Simulation summary

We ran LDA on a 2D form of orthorhombic SnGeSe2 in #26 (3 layers) (remark: doubtful) and found that its electron affinity (EA) is 3.6 eV.